Q: What does PET-OMat-S (machine-learned potential) give for AuMg2Sn [P4/mmm]?
A: The lowest optical phonon at the zone centre (negative if imaginary) is 43.90 cm⁻¹.

Task: estimate the PET-OMAD-S+D3(BJ) (machine-learned potential) result for GaInS2Se [Cmc2_1].
Answer: lowest optical phonon at the zone centre (negative if imaginary) 39.56 cm⁻¹

Task: estimate the SevenNet-0 (machine-learned potential) result for BaInPd [P-62m].
Answer: lowest optical phonon at the zone centre (negative if imaginary) 25.18 cm⁻¹

Task: estimate the PET-OMat-S (machine-learned potential) result for AsSc3Te [P2_1/m].
Answer: lowest optical phonon at the zone centre (negative if imaginary) 69.45 cm⁻¹

Task: estimate the PBEsol result for As2Sc3Se [Immm].
Answer: lowest optical phonon at the zone centre (negative if imaginary) 106.6 cm⁻¹

Task: estimate the PBEsol result for AlCo5 [P-62m].
Answer: lowest optical phonon at the zone centre (negative if imaginary) 147.8 cm⁻¹

Q: What does PBEsol give for ZrAuIn [P63mc]?
A: The lowest optical phonon at the zone centre (negative if imaginary) is 67.55 cm⁻¹.

Task: estimate the PET-MAD-S 1.6 (machine-learned potential) result for Al2PtYZn [I4mm].
Answer: lowest optical phonon at the zone centre (negative if imaginary) 87.64 cm⁻¹

Q: What does SevenNet-0 (machine-learned potential) give for Cu5Ge [C2/m]?
A: The lowest optical phonon at the zone centre (negative if imaginary) is 89.45 cm⁻¹.

Q: What does PET-OMat-S (machine-learned potential) give for Cu4Ni4Zn [I4/mmm]?
A: The lowest optical phonon at the zone centre (negative if imaginary) is 148.1 cm⁻¹.

Q: What does PBEsol give for CGe2La2Mn2 [C2/m]?
A: The lowest optical phonon at the zone centre (negative if imaginary) is 94.47 cm⁻¹.

Q: What does PET-MAD-S 1.6 (machine-learned potential) give for Y5AgIn4 [P4/mmm]?
A: The lowest optical phonon at the zone centre (negative if imaginary) is 38.14 cm⁻¹.

Task: estimate the PBEsol result for RuTi3 [Cmcm].
Answer: lowest optical phonon at the zone centre (negative if imaginary) 124.6 cm⁻¹

Q: What does PBEsol give for CsK2At3 [P-3m1]?
A: The lowest optical phonon at the zone centre (negative if imaginary) is 30.54 cm⁻¹.

Task: estimate the EAM (force field) result for CoFeNiPd [P4mm].
Answer: lowest optical phonon at the zone centre (negative if imaginary) 123.2 cm⁻¹

Q: What does PET-OMat-S (machine-learned potential) give for Cr2GaC [R3m]?
A: The lowest optical phonon at the zone centre (negative if imaginary) is 124.9 cm⁻¹.

Q: What does PET-OMat-S (machine-learned potential) give for Hf3Mn4Ta [P4/mmm]?
A: The lowest optical phonon at the zone centre (negative if imaginary) is 50.72 cm⁻¹.

Q: What does PBEsol give for SSc6Se5 [C2/m]?
A: The lowest optical phonon at the zone centre (negative if imaginary) is 93.00 cm⁻¹.

Task: estimate the MACE-MPA-0 (machine-learned potential) result for MgNiP [P4/nmm].
Answer: lowest optical phonon at the zone centre (negative if imaginary) 105.7 cm⁻¹

Q: What does SevenNet-l3i5 (machine-learned potential) give for Co3Fe5Pt2 [P4/mmm]?
A: The lowest optical phonon at the zone centre (negative if imaginary) is 49.19 cm⁻¹.

Q: What does PBEsol give for Au2CoPdSn4 [C2/m]?
A: The lowest optical phonon at the zone centre (negative if imaginary) is 52.97 cm⁻¹.

Q: What does SevenNet-0 (machine-learned potential) give for O6PdPtSr [P312]?
A: The lowest optical phonon at the zone centre (negative if imaginary) is 106.4 cm⁻¹.

Task: estimate the MACE-MPA-0 (machine-learned potential) result for MoNbW2 [F-43m].
Answer: lowest optical phonon at the zone centre (negative if imaginary) 169.0 cm⁻¹

Q: What does MACE-MPA-0+D3(BJ) (machine-learned potential) give for CuC4NH3I [P-1]?
A: The lowest optical phonon at the zone centre (negative if imaginary) is 51.49 cm⁻¹.

Q: What does MACE-MPA-0 (machine-learned potential) give for Mg2RhNiSb2 [Ibam]?
A: The lowest optical phonon at the zone centre (negative if imaginary) is 42.02 cm⁻¹.

Task: estimate the PET-OMat-S+D3(BJ) (machine-learned potential) result for Mo4Se10W [Cm].
Answer: lowest optical phonon at the zone centre (negative if imaginary) 52.81 cm⁻¹

Q: What does MACE-MPA-0 (machine-learned potential) give for Mg8NiPt2 [C2/m]?
A: The lowest optical phonon at the zone centre (negative if imaginary) is 47.53 cm⁻¹.

Q: What does PBEsol give for RuV8 [I4/mmm]?
A: The lowest optical phonon at the zone centre (negative if imaginary) is 150.9 cm⁻¹.

Q: What does SevenNet-l3i5 (machine-learned potential) give for Hf2N4TiV [R-3m]?
A: The lowest optical phonon at the zone centre (negative if imaginary) is 77.99 cm⁻¹.

Task: estimate the PBEsol result for HfMn2Ta [P4/mmm].
Answer: lowest optical phonon at the zone centre (negative if imaginary) 89.82 cm⁻¹

Q: What does PBEsol give for FeGe3V4 [I4/mcm]?
A: The lowest optical phonon at the zone centre (negative if imaginary) is 91.51 cm⁻¹.

Q: What does MACE-MPA-0 (machine-learned potential) give for AlCaMg [P-62m] (remark: doubtful: it relaxed to a cell whose proportions differ from the given one's by over 8%)?
A: The lowest optical phonon at the zone centre (negative if imaginary) is 128.2 cm⁻¹.